Simulation summary

When a two-dimensional (2D) nanosheet of MoS$_2$ is calculated with DFT (PBEsol), the ionization energy is 5.97 eV. We ran DFT (PBEsol) on Sn$_4$As$_3$(10$\bar{1}$1) (space group No. 166) (3.5 Å film) and found that its surface energy γ is 0.65 J/m2. We ran DFT-LDA on MoZrLi$_2$O$_6$ (space group No. 148) and found that its length of lattice vector a is 5.057 angstrom, its unit cell dimension c is 14.18 angstrom, its volumetric mass density is 4.714 g cm⁻³, its mean nearest-neighbour (NN) spacing is 1.929 angstrom and its separation of the closest pair of atoms is 1.904 angstrom. We ran DFT (PBEsol) on ordered Al$_{0.75}$In$_{0.25}$As (space group No. 215) and found that its transverse sound velocity v$_t$ of the polycrystalline aggregate is 2.885 km/s and its Θ$_D$ (elastic) is 331.2 K.